Simulation summary

Formula	Space group	Case	Theory	Mean NN distance [Å]	In-site bond length averaged over the 12 nearest neighbours [Å]
InAg4Sn	C2/m, #12	lattice fixed to that of AuAg4Sn	DFT (r2SCAN)	2.881	2.961